Simulation summary

| crystal | symmetry | case | functional | remark | result |
|---|---|---|---|---|---|
| HfZr3I8 | R3m | - | rev-vdW-DF2 | - | me* 0.50 m_0 |
| CdNiC2O6 | R-3 | +2% biaxial strain in the (0001) plane, other dimensions held | r²SCAN | - | maximum local spin moment 1.726 μB; direction-averaged in-plane stress σip (positive for tension) 6.368 GPa |
| TiNbMn2 | P4/mmm | - | GGA-PBEsol | without LO-TO splitting | highest optical phonon frequency at Γ 334 1/cm |
| MoIrGe | F-43m, No. 216 | - | HSE | - | cell volume per atom 16.9 A^3/atom |
| NbFe4Au | F-43m, No. 216 | - | r²SCAN | - | net spin moment 1.44 μB per atom |
| SrCO3 | Ama2 | - | r²SCAN | doubtful | orientationally averaged effective hole mass (harmonic average) 3.908 m_0 |
| PdRh3 | P4/mmm | - | HSE | - | calculated VBM–CBM gap 0.00 eV |
| ScSnTe | P4/nmm, No. 129 | under biaxial strain of +1% in the (001) plane | HSE | - | DOS near EF (about ±0.2 eV) 0.353 states/eV per atom; energy relative to the unstrained structure 2.505 meV per atom; direction-averaged in-plane stress σip (positive for tension) 1.621 GPa |
| CaGa6 | P4/mmm, No. 123 | lattice fixed to that of SrGa6 | HSEsol | - | calculated VBM–CBM gap 0.00 eV |
| MgCd2HgSeTe3 | Cm, No. 8 | - | r²SCAN | - | min. optical phonon freq. at Γ (imag. as negative) 24.43 1/cm |
| SnHg5Se5Te | P3m1, No. 156 | - | GGA-PBEsol | - | elastic constant C33 90.26 GPa; elastic constant C44 21.62 GPa; VRH Poisson's ratio 0.372; longitudinal sound velocity vl (polycrystalline) 3.093 km/s; aggregate shear-wave velocity VS 1.397 km/s; Debye temperature from elastic constants 162.6 K |
| delafossite YCuO2 | R-3m, No. 166 | under biaxial strain of -2% in the (11-20) plane | r²SCAN | - | energy relative to the unstrained structure 10.34 meV per atom; direction-averaged in-plane stress σip (positive for tension) -5.476 GPa |
| Sr2Mg2SiGe | P4mm, No. 99 | - | HSE | - | cell volume per atom 26.1 A^3/atom |
| Cu3Au3Ga2 | Fmmm, No. 69 | - | GGA-PBEsol | - | cell volume per atom 14.5 A^3/atom |
| Li2SrCaBi2 | P-3m1, No. 164 | - | GW (G0W0 from PBEsol) | - | calculated lowest direct bandgap 1.195 eV |
| TaAlB4 | P6/mmm, No. 191 | - | GGA-PBEsol | - | cell volume per atom 8.8 A^3/atom |